First-principles data

DFT-r2SCAN run on monoclinic ErP5O14 finished: electron DOS effective mass = 0.54 m_0, NC (300 K) = 1e+19 per cm³, ΔE to next CB = 0.62 eV, hole mass = 7.1 m_0, hole DOS effective mass = 5.2 m_0, NV (300 K) = 2.9e+20 per cm³
r2SCAN+rVV10 shifted to the HSE06 gap run on C18H17FN2O (P-1) finished: 589 nm refractive index along an indicatrix axis inclined at 31° to a = 1.63, index of refraction at 23° to the b-axis for a wavelength of 589 nm = 1.92, refractive index at 48° from [001] at a wavelength of 589 nm = 2.00
DFT-HSE06 run on Ba3Ge6O12N2 (P-3) finished: theoretical Eg^dir = 5.26 eV, theoretical fundamental gap including spin–orbit effects = 4.97 eV
r2SCAN+rVV10 run on Sr(OH)Br·4H2O (P-1) finished: O 2p orbital occupancy per atom = 5.1, O 2p-band center vs. VBM (occupied states) = -3.66 eV, H 1s orbital occupancy per atom = 0.4, H 1s-band center vs. VBM (occupied states) = -6.63 eV, Br 4p orbital occupancy per atom = 5.7, Br 4p-band center vs. VBM (occupied states) = -0.54 eV
r2SCAN+rVV10 run on Ag2NpSe3 (P31m) finished: cell volume per atom = 25.7 A^3/atom
DFT-r2SCAN run on MgCoIO6 (P312) finished: average Bader charge of Mg = 1.79 e, average Bader charge of Co = 1.52 e, average Bader charge of I = 3.60 e, average Bader charge of O = -1.15 e
r2SCAN+rVV10 shifted to the HSE06 gap run on Rb3Tl3AgCl8 (C2/m) finished: n∞ = 1.85, high-frequency dielectric constant = 3.44, index of refraction n for 589 nm light = 1.97, static electronic birefringence = 0.092, optical anisotropy Δn (589 nm) = 0.168, lowest photon energy with direct absorption coefficient α_dir ≥ 1 μm⁻¹ = 0.99 eV
DFT-r2SCAN run on Sc5Hf5Sn6 (Amm2) finished: Sn 5p orbital occupancy per atom = 3.2, EF-referenced center of mass of the occupied Sn 5p partial DOS = -2.79 eV
r2SCAN+U run on Sr6Mn3FeO14 (Amm2) finished: density of states at the Fermi energy = 0.051 per eV per atom
DFT-r2SCAN run on PdS2O7 (P21/c) finished: single-crystal elastic constant C11 = 54.3 GPa, single-crystal elastic constant C12 = 23.4 GPa, single-crystal elastic constant C13 = 9.3 GPa, single-crystal elastic constant C22 = 57.5 GPa, single-crystal elastic constant C23 = 17.3 GPa, single-crystal elastic constant C33 = 62.7 GPa
DFT-r2SCAN run on BaCa3Ge2 (Pmc21) finished: single-crystal elastic constant C11 = 66.0 GPa, single-crystal elastic constant C12 = 27.4 GPa, single-crystal elastic constant C13 = 16.4 GPa, single-crystal elastic constant C22 = 55.2 GPa, single-crystal elastic constant C23 = 26.2 GPa, single-crystal elastic constant C33 = 50.9 GPa
r2SCAN+U run on CaCoF4 (I4/mcm) finished: average Bader charge of Ca = 1.69 e, average Bader charge of Co = 1.56 e, average Bader charge of F = -0.81 e